First-principles data

* LuHfTaO6 (space group Cc): HSE06 hybrid DFT computed band gap 5.56 eV
* RbReN3Cl5 (space group I4/mmm): r2SCAN+rVV10 ρ 3.33 g/cm³, energy relative to competing phases 34 meV per atom, atomisation energy per atom 3.94 eV per atom
* orthorhombic IrHfH (space group Cmcm, No. 63): r2SCAN meta-GGA atomic volume 12.8 A^3/atom
* WO2 (space group P42/mnm): r2SCAN+U highest magnetic moment on any atom 1.01 μB, net magnetization 0.67 T, Fermi-level spin polarization magnitude 100 %, energy advantage of parallel spin alignment over the best alternative arrangement 39 meV per magnetic atom
* tetragonal Rh2LaH4 (space group I41/a, No. 88): r2SCAN meta-GGA net spin moment 0.00 μ_B/atom
* rhombohedral ZnPrLi4Sb3 (space group R3m, No. 160): r2SCAN+rVV10 E_form -0.78 eV per atom
* Nb2Pb15Se3 (space group P-6m2): r2SCAN meta-GGA net spin moment 0.00 μ_B/atom
* rhombohedral InNaTe2 (space group R-3m, No. 166): GGA-PBE net spin moment 0.00 μ_B/atom